| crystal | symmetry | case | functional | remark | result |
|---|---|---|---|---|---|
| Al4CuRu | R-3m | - | GGA-PBEsol | - | electronic DOS in a window of about ±0.4 eV centered on the Fermi energy 0.389 states/eV per atom |
| B6Co21Mn2 | Fm-3m | - | LDA | - | electronic DOS in a window of about ±0.4 eV centered on the Fermi energy 1.284 states/eV per atom; electron spin polarization in an energy window around EF -10.57 %; maximum site-projected spin moment 2.011 μB |
| CHf2N2Zr | I4mm | - | TPSS | - | electronic DOS in a window of about ±0.4 eV centered on the Fermi energy 0.244 states/eV per atom |
| O4TaV | I-4m2 | - | r²SCAN | doubtful | electronic DOS in a window of about ±0.4 eV centered on the Fermi energy 0.237 states/eV per atom; electron spin polarization in an energy window around EF 90.13 % |
| CGe3Si4 | R3m | P replacing Si (PSi) (next to 1 C), 1 in 16 | GGA-PBEsol | - | electronic DOS in a window of about ±0.4 eV centered on the Fermi energy 0.129 states/eV per atom |
| C3Hf2NTi2 | R3m | neutral C on the N site (CN), 32-atom cell | LAK | - | electronic DOS in a window of about ±0.4 eV centered on the Fermi energy 0.150 states/eV per atom |
| Ti3IrSi4 | Pm | neutral Ti vacancy (site 2 of 3), 32-atom cell | r²SCAN | - | electronic DOS in a window of about ±0.4 eV centered on the Fermi energy 0.471 states/eV per atom |
| C16 Zr2Ni | I4/mcm | Hf substituting for Zr, 1 in 16 | GGA-PBE | - | electronic DOS in a window of about ±0.4 eV centered on the Fermi energy 1.172 states/eV per atom |
| ordered TiTa0.5Nb0.5Co6 | I4/mmm | - | WC | - | electronic DOS in a window of about ±0.4 eV centered on the Fermi energy 1.168 states/eV per atom |
| ordered Ta0.5Nb0.5SeTe | P-6m2 | Bi replacing Se (BiSe), 1 in 8 | GGA-PBE | doubtful | electronic DOS in a window of about ±0.4 eV centered on the Fermi energy 0.817 states/eV per atom |
| ordered Hf0.25Ti0.75Si | Pm | - | GGA-PBE | - | electronic DOS in a window of about ±0.4 eV centered on the Fermi energy 0.377 states/eV per atom |
| A15 AuTi3 | - | Ag replacing Au (AgAu), 1 in 8 | LAK | - | electronic DOS in a window of about ±0.4 eV centered on the Fermi energy 0.993 states/eV per atom |
| NbRu9Ta2 | Cmmm | Pt replacing Ru (PtRu) (site 2 of 4), 5.56% Pt | r²SCAN | - | electronic DOS in a window of about ±0.4 eV centered on the Fermi energy 0.997 states/eV per atom |
| C2TaV | R-3m | - | r²SCAN | - | electronic DOS in a window of about ±0.4 eV centered on the Fermi energy 0.417 states/eV per atom |
| B1 BiY | - | - | PW91 | - | electronic DOS in a window of about ±0.4 eV centered on the Fermi energy 0.167 states/eV per atom |
| MoReS2Te2 | Imm2 | In replacing Mo (InMo), 1 in 4 | r²SCAN+D3(BJ)-ATM | - | electronic DOS in a window of about ±0.4 eV centered on the Fermi energy 0.379 states/eV per atom |
| maslovite (BiPtTe) | - | Br replacing Te (BrTe), 1 in 8 | r²SCAN | - | electronic DOS in a window of about ±0.4 eV centered on the Fermi energy 0.406 states/eV per atom |
| romarchite (OSn) | - | neutral Li in an interstitial position (Li(i)), under -0.75% of biaxial strain in the (001) plane, 32-atom cell | PBE+D3(BJ) | - | electronic DOS in a window of about ±0.4 eV centered on the Fermi energy 0.067 states/eV per atom |
| SrPtSb | P-6m2 | neutral Sb-on-Pt antisite, under +0.75% of biaxial strain in the (0001) plane (on the ordered crystal's own axes), 24-atom cell | GGA-PBEsol | - | electronic DOS in a window of about ±0.4 eV centered on the Fermi energy 0.441 states/eV per atom |
| MoNbO8VW | Pmmm | - | MS2 | doubtful | electronic DOS in a window of about ±0.4 eV centered on the Fermi energy 0.533 states/eV per atom |
| CdSeSnTe | R3m | - | GGA-PBE | - | electronic DOS in a window of about ±0.4 eV centered on the Fermi energy 0.178 states/eV per atom |
| ordered Ta0.5Nb0.5C | P4/mmm | neutral vacancy on the Ta sublattice (VTa), 32-atom cell | GGA-PBEsol | - | electronic DOS in a window of about ±0.4 eV centered on the Fermi energy 0.322 states/eV per atom |
| L12 PbPt3 | - | Sb replacing Pb (SbPb), 1 in 8 | PW91 | - | electronic DOS in a window of about ±0.4 eV centered on the Fermi energy 0.358 states/eV per atom |
| ClY | - | S replacing Cl (SCl) in a sheet, 25% S | LDA | - | electronic DOS in a window of about ±0.4 eV centered on the Fermi energy 0.925 states/eV per atom |